Calculations on rubidium gold iodide (Rb<sub>4</sub>AuI<sub>3</sub>) (Cmmm) with r2SCAN+rVV10 yield a mass density of 4.09 g/cm3, a signed distance to the hull of all other phases (positive above) of 35 meV/atom and an atomization energy per atom of 2.75 eV/atom.
Calculations on Li2CdSnSe4 (I-42m) with r2SCAN+rVV10 (remark: with most of the surface rearranged) yield an elongation of the Wulff polyhedron of 1, an equilibrium morphology flatness of 1.2, a Wulff area fraction of the main facet family of 32 %, an area-averaged γ of the equilibrium crystal shape (ECS) of 0.58 J/m^2, an E<sub>f</sub> of a 5 nm nanoparticle of -0.793 eV/atom and a particle sphericity from the Wulff construction of 0.95.
With r2SCANh, we obtain for Ag<sub>16</sub>ZrSi<sub>7</sub>S<sub>24</sub> (P1) a total magnetic moment per atom of 0.0 Bohr magnetons per atom.
Calculations on Sr2MnSi2O7 (P-421m) with r2SCAN+U+rVV10 yield a calculated E<sub>g</sub> (direct) of 3.35 eV.